DFT results

[DFT-r2SCAN] Ti7C3N4 (#160): electronic density of states near the Fermi level (within about 0.4 eV) = 0.310 states/eV per atom
[DFT-PBEsol] Sr2MnO3Cl (#129), spins ferromagnetic: electronic density of states near the Fermi level (within about 0.4 eV) = 0.171 states/eV per atom, spin polarization ratio near the Fermi energy = 90.87 %, maximum atom-resolved spin moment = 3.493 μB
[DFT-PBE] FeTaS4 (#65): electronic density of states near the Fermi level (within about 0.4 eV) = 0.636 states/eV per atom, maximum atom-resolved spin moment = 1.310 μB
[DFT (LDA)] NbMo3S8 (#25), +3% uniaxial strain along [001]: electronic density of states near the Fermi level (within about 0.4 eV) = 0.233 states/eV per atom
[PBE+D3(BJ)] Ga6SbPTe4 (#12): electronic density of states near the Fermi level (within about 0.4 eV) = 0.360 states/eV per atom
[DFT-r2SCAN] RuMn3S8 (R-3): electronic density of states near the Fermi level (within about 0.4 eV) = 0.147 states/eV per atom, spin polarization ratio near the Fermi energy = -86.53 %, maximum atom-resolved spin moment = 1.214 μB
[DFT-PBE] Ca3Cu2O4Cl2 (I4/mmm), -1.2% uniaxial strain along [001]: electronic density of states near the Fermi level (within about 0.4 eV) = 0.148 states/eV per atom, strain energy per atom = 0.289 meV atom⁻¹, uniaxial normal stress (compression negative) = -0.345 GPa
[DFT-PBEsol] MoRuN2 (#36): electronic density of states near the Fermi level (within about 0.4 eV) = 0.600 states/eV per atom
[DFT-PBE] Hf3Zr4C2N5 (#107), +1.6% biaxial strain in the (001) plane: electronic density of states near the Fermi level (within about 0.4 eV) = 0.266 states/eV per atom
[TPSS] Co3Pt2Si10 (#139), -0.5% biaxial strain in the (100) plane: electronic density of states near the Fermi level (within about 0.4 eV) = 0.229 states/eV per atom
[DFT-PBE] Ba4Zr3TaO12 (#229): electronic density of states near the Fermi level (within about 0.4 eV) = 0.149 states/eV per atom
[r²SCAN+rVV10] As (#64), at 2 GPa: electronic density of states near the Fermi level (within about 0.4 eV) = 0.106 states/eV per atom